Computed values

[PET-MAD-S 1.6 (machine-learned potential)] AsBrCdHg in R3m: formation energy = -0.34 eV per atom
[PBEsol] KLaRu2O6 in I-42m (remark: doubtful): formation energy = -1.78 eV per atom
[PBEsol] HfNb3Si4 in Pm: formation energy = -0.69 eV per atom
[revTPSS] HfNbC2 in P4/mmm: formation energy = -0.93 eV per atom
[PBEsol] Ru-Co-Ni compound RuCoNi2 in R-3m: formation energy = 0.14 eV per atom
[TPSS] lanthanum lutetium aluminum oxide (LaLuAl2O6) in Pmma, Pmma order with 33% unlike pairs (remark: doubtful: it includes the strain energy of another functional's geometry): formation energy = -3.41 eV per atom
[PBE] Mn-Co-Pt-Pd compound MnCoPt3Pd3 in P-4m2: formation energy = -0.15 eV per atom
[r2SCAN] ordered Co2Hf0.5Zr0.5Si2 in Cmmm (remark: doubtful: it includes the strain energy of another functional's geometry): formation energy = -0.73 eV per atom
[PBE] Sc5InN6 in Cmmm (remark: doubtful: it includes the strain energy of another functional's geometry): formation energy = -1.57 eV per atom
[r2SCAN] titanium tantalum silicide (TiTaSi2) in Pmm2 (remark: doubtful: it includes the strain energy of another functional's geometry): formation energy = -0.38 eV per atom
[PBE] ZnSnO2 in P4mm (remark: doubtful: it includes the strain energy of another functional's geometry): formation energy = -1.11 eV per atom
[SevenNet-l3i5 (machine-learned potential)] Pd-Pt-Ni compound Pd2PtNi5 in P4/mmm: formation energy = 0.00 eV per atom
[MACE-MPA-0 (machine-learned potential)] Co-Al-Cu compound CoAlCu2 in P4mm: formation energy = -0.15 eV per atom
[MACE-MPA-0 (machine-learned potential)] ordered Ge1.5Si1.5N4 in R3: formation energy = -0.51 eV per atom
[PBE] cobalt silver boride (CoAgB2) in Amm2: formation energy = 0.30 eV per atom
[r2SCAN] ordered Ge0.5Sn0.5Se2, nanosheet (remark: doubtful: it includes the strain energy of another functional's geometry): formation energy = -0.26 eV per atom
[PBEsol] ordered Si0.5Ge2.5N4 in Pm (remark: doubtful: two programs disagree under PBEsol): formation energy = -0.38 eV per atom
[SevenNet-0+D3(BJ) (machine-learned potential)] GeO6Pb2Zr in Amm2, Amm2 order with 50% unlike pairs: formation energy = -2.00 eV per atom
[r2SCAN] lead titanium tin oxide (Pb2TiSnO6) in P4/mmm (remark: doubtful: it includes the strain energy of another functional's geometry): formation energy = -2.02 eV per atom
[PBE+U] NdFe3B4O12 in C2: formation energy = -2.58 eV per atom
[PBE] MoS2Se2Sn in P3m1 (remark: doubtful: it includes the strain energy of another functional's geometry): formation energy = -0.30 eV per atom
[LDA] SnSi2Ge3 in I-4m2 (remark: doubtful: it includes the strain energy of another functional's geometry): formation energy = 0.06 eV per atom
[PET-MAD-S 1.6 (machine-learned potential)] Ag-Cu-In compound AgCu2In in F-43m: formation energy = 0.08 eV per atom
[PBE] tin cadmium sulfide (SnCdS2) in P4/mmm: formation energy = -0.50 eV per atom